Calculated properties

6-layer WS₂ with AbA CaC AbA CaC AbA BcB stacking (site order: bottom to top, uppercase = anion) was studied in r2SCAN+rVV10 (remark: not checked against measurements), where its average electrostatic potential at the atoms of layer 2 relative to those of layer 1 (layers numbered from the bottom) equals 60.2 mV, its sheet density of electrons donated by layer 1 to layer 2 above equals -1.77 ×10¹² cm⁻², its average electrostatic potential at the atoms of layer 3 relative to those of layer 2 (layers numbered from the bottom) equals -53.9 mV, its sheet density of electrons donated by layer 2 to layer 3 above equals 1.73 ×10¹² cm⁻², its average electrostatic potential at the atoms of layer 4 relative to those of layer 3 (layers numbered from the bottom) equals 54.5 mV and its sheet density of electrons donated by layer 3 to layer 4 above equals -1.74 ×10¹² cm⁻².
Within rev-vdW-DF2, WSe₂ (N = 6) in the AbA–CaC–BcB–CaC–AbA–BcB stacking order (site order: bottom to top, uppercase = anion) (remark: not checked against measurements) is found to have an average electrostatic potential at the atoms of layer 2 relative to those of layer 1 (layers numbered from the bottom) of 62.3 mV, an average electrostatic potential at the atoms of layer 3 relative to those of layer 2 (layers numbered from the bottom) of 52.3 mV, an average electrostatic potential at the atoms of layer 4 relative to those of layer 3 (layers numbered from the bottom) of -52.2 mV, an average electrostatic potential at the atoms of layer 5 relative to those of layer 4 (layers numbered from the bottom) of -53.6 mV and an average electrostatic potential at the atoms of layer 6 relative to those of layer 5 (layers numbered from the bottom) of -62.2 mV.